## fluorinated α-Al$_{2}$O$_{3}$(0001) surface with 15.3 bridging F atoms per nm², surface Al atom (bonded to 2 F and 3 O, and to O of the adsorbate; 0.8 Å below the adsorbate-free surface's top heavy atom; one of 2 alike) beside reacted atomic O (turned into FO (with F from the slab, on Al)), adsorption density 0.73 nm⁻²
PBEsol ΔSCF on r²SCAN+rVV10 geometries results
remark: its lab check passed, but had no case like this; other products may be lower
core-level Al 2p3/2 binding-energy shift (relative to the substrate's own line): 0.17 eV

## scission of surface-bound CH$_{2}$OH into surface-bound CH$_{2}$ and OH on Mo(111)
harmonic transition-state theory on rev-vdW-DF2 results
remark: this method missed its lab check on barriers
log10 of the forward rate constant in s⁻¹ (200 °C): 9.9
log10 of the forward rate constant in s⁻¹ (300 °C): 10.5
log10 of the forward rate constant in s⁻¹ (400 °C): 11.0
log10 of the backward rate constant in s⁻¹ (300 °C, per site at unit coverages): -1.9

## the gas-phase dissociation SiF2(NH2)2 → SiF2(NH2) + NH2
PBE0-D3(BJ)//ωB97X-D3(BJ) results
remark: not checked against measurements
bond dissociation energy at 0 K: 4.83 eV

## wurtzite Al$_{0.67}$Sc$_{0.33}$N with Zn on 4.17% of the cation sites and O on 4.17% of the anion sites, cell and ions relaxed to zero stress, one Al$_{30}$Sc$_{16}$Zn$_{2}$N$_{46}$O$_{2}$ SQS cell, single ferroelectric domain
DFT (PBEsol) results
remark: the same calculation in r2SCAN+rVV10 missed its lab check
piezoelectric constant d33: 38.5 pm/V
piezoelectric constant d31: -13.1 pm/V
piezoelectric constant d15: -2.5 pm/V
piezoelectric constant d33,f of a clamped film (along c): 18.33 pm/V